Calculated properties

Crystal  System  Method  Remark  Result
aqueous cleavage of the Si-O bond of Si(OH)2-O in the ring Si(OH)2O(SiH2O)2 (a cluster model of strained SiO2) by water (helped by H3PO4)  1 M etchant, 3 more waters treated explicitly, associative channel  ωB97M-V/SMD//B3LYP-D4  this method missed its lab check  electronic energy of the reactant complex relative to the separated reactants -39.2 kJ/mol; electronic energy of the first transition state relative to the separated reactants (Si-O forms) 0.9 kJ/mol; electronic energy of the first intermediate relative to the separated reactants (adduct) -13.3 kJ/mol; electronic energy of the second transition state relative to the separated reactants (H transfer) 5.4 kJ/mol; electronic energy of the second intermediate relative to the separated reactants (adduct) 3.9 kJ/mol; electronic energy of the third transition state relative to the separated reactants (Si-O breaks and H transfer) 13.7 kJ/mol
amorphous In-Ga-Zn oxide (In:Ga:Zn = 1:4:1)  Ga atom (bonded to 5 O; to 4 O without the defect; 3.84 Å from the defect) at an O vacancy (charge +2; the missing O was bonded to 3 Ga; nearest metals Ga at 1.8 Å, Ga at 2.1 Å, Ga at 2.3 Å, In at 2.8 Å and Ga at 3.3 Å)  LAK on r2SCAN geometries  such values missed their lab check; a learned potential made the glass; includes a lasting rearrangement of the glass  quadrupole coupling C_Q of ⁷¹Ga 19.6 MHz